A (110)-oriented surface of barium palladium germanide (BaPdGe₂) (Cmcm) (slab: large) was studied in BEEF-vdW, on RPBE's structures, where its E_ads(C) from BEEF-vdW equals 2.99 eV, its E_ads of CH₃ (BEEF-vdW) equals 0.51 eV and its BEEF-vdW adsorption energy of C relative to that of CH₃ equals 2.49 eV.